Calculated properties

Ac₅Bi₂O₁₀Cl in #12 | r2SCAN+SOC | spin splitting of the valence band: 0.00 meV | k-linear spin-splitting coefficient of the valence band: 0.00 eV Å | conduction-band spin splitting: 0.00 meV | k-linear conduction-band spin-splitting coefficient: 0.00 eV Å
Ba₂LaNbO₆ in #14 | r2SCAN shifted to the HSE06 gap | zero-frequency electronic refractive index: 2.06 | optical permittivity ε_opt: 4.24 | n at 589 nm: 2.11 | static electronic birefringence: 0.018 | 589 nm birefringence: 0.020 | constringence: 31